Crystal & Case & Method & Remark & Dissociation energy at 0 K [eV] \\
\hline
the gas-phase dissociation TeMe(OtBu)⁻ → TeMe⁻ + OtBu & - & ωB97M-V//ωB97X-D3(BJ) & not checked against measurements & 1.08 \\
gas-phase dissociation ScCl3(PMe3)⁺ → ScCl3 + PMe3⁺ & - & ωB97M-V//ωB97X-D3(BJ) & not checked against measurements & 0.44 \\
gas-phase dissociation Ni(CO)3(CNMe)⁻ (in loosely held pieces) → Ni(CO)3 + CNMe⁻ (as loosely held pieces) & CNMe: methyl isocyanide & ωB97M-V//ωB97X-D3(BJ) & not checked against measurements; the double hybrid and the other functionals disagree & 1.53 \\
gas-phase dissociation Ge(NH2)(dmamp)⁻ (rearranged) → Ge(NH2) + dmamp⁻ & dmamp: 1-dimethylamino-2-methyl-2-propoxo & ωB97M-V//ωB97X-D3(BJ) & not checked against measurements; the ion is at best metastable; a dipole-bound anion wouldn't show in this basis & 1.84 \\
gas-phase dissociation Y(NMe2)3⁻ → Y(NMe2)2 + NMe2⁻ & - & ωB97M-V//ωB97X-D3(BJ) & not checked against measurements & 3.44 \\
the gas-phase dissociation TeMe(NHtBu)⁺ → Te(NHtBu) + CH3⁺ & - & ωB97M-V//ωB97X-D3(BJ) & not checked against measurements; the ion is at best metastable & 4.71 \\
gas-phase dissociation HfCl(NMe2)2⁺ → HfCl(NMe2) + NMe2⁺ (rearranged) & - & ωB97M-V//ωB97X-D3(BJ) & not checked against measurements; the spin-orbit correction may lower a closed shell slightly too much & 3.58 \\
gas-phase dissociation Cu(acac)(C2Me2)⁺ → Cu(acac)⁺ + MeC≡CMe & C2Me2: 2-butyne, acac: acetylacetonato & ωB97M-V//ωB97X-D3(BJ) & not checked against measurements; the double hybrid and the other functionals disagree & 2.06 \\
gas-phase dissociation Pt(CO)3(SMe2)⁺ → Pt(CO)2(SMe2)⁺ + CO & - & ωB97M-V//ωB97X-D3(BJ) & not checked against measurements & 0.60 \\
the gas-phase dissociation SbH2(NHtBu)⁺ → SbH(NHtBu) + H⁺ & - & ωB97M-V//ωB97X-D3(BJ) & not checked against measurements; the ion is at best metastable & 8.29 \\
gas-phase dissociation PtCp2⁻ (rearranged) → PtCp⁻ + Cp & - & ωB97M-V//ωB97X-D3(BJ) & not checked against measurements & 3.15 \\
gas-phase dissociation TeMe(OtBu)⁺ → Te(OtBu) + CH3⁺ & - & ωB97M-V//ωB97X-D3(BJ) & not checked against measurements & 4.49 \\
gas-phase dissociation Hf(NMe2)3(NSi2H6)⁻ → Hf(NMe2)3 + NSi2H6⁻ & - & ωB97M-V//ωB97X-D3(BJ) & not checked against measurements; the ion is at best metastable & 1.92 \\
the gas-phase dissociation LaCl2(OEt)⁺ → LaCl(OEt)⁺ + Cl & - & ωB97M-V//ωB97X-D3(BJ) & not checked against measurements & 1.39 \\
gas-phase dissociation MgCl(NMe2)⁺ → MgCl + NMe2⁺ (rearranged) & - & ωB97M-V//ωB97X-D3(BJ) & not checked against measurements & 1.06 \\
gas-phase dissociation Y(NMe2)3⁺ → Y(NMe2)2 + NMe2⁺ (rearranged) & - & ωB97M-V//ωB97X-D3(BJ) & not checked against measurements & 2.47 \\